Simulation summary

[r2SCAN] Ga9Pt2Yb3 (Immm): unscreened plasma energy of the conduction electrons = 2.84 eV, unscreened plasma energy (minimum over polarisation directions) = 2.50 eV, energy of the lowest plasmon mode = 14.70 eV, αs (opaque sample) = 40 %, fraction of daylight transmitted by a 10-nm-thick film = 17 %, bandwidth of hyperbolic dispersion = 0.00 eV
[r2SCAN] BiFrO3 (R-3): cell volume per atom = 22 Å^3/atom